r2SCAN gives Fe3Mn in No. 223 an imaginary dielectric function ε2 (interband only) at 3 eV of 17 and an imaginary dielectric function ε2 (interband only) at 5 eV of 7.9.

r2SCAN predicts that NiAs-type MnSb in P63/mmc has an imaginary dielectric function ε2 (interband only) at 3 eV of 10 and an imaginary dielectric function ε2 (interband only) at 5 eV of 10.

r2SCAN+rVV10 gives Pt2SbTe in No. 160 an imaginary dielectric function ε2 (interband only) at 3 eV of 12 and an imaginary dielectric function ε2 (interband only) at 5 eV of 6.0.

r2SCAN predicts that Al3Ir2NiTi2Sc in No. 38 has an imaginary dielectric function ε2 (interband only) at 0.5 eV of 34, an imaginary dielectric function ε2 (interband only) at 0.75 eV of 22, an imaginary dielectric function ε2 (interband only) at 1 eV of 31, an imaginary dielectric function ε2 (interband only) at 1.25 eV of 43, an imaginary dielectric function ε2 (interband only) at 1.5 eV of 42 and an imaginary dielectric function ε2 (interband only) at 2 eV of 24.